DFT results

Task: estimate the PBEsol result for ZrSiC2 in R3m (-0.8% uniaxial strain along [0001]).
Answer: volume 13 Å³/atom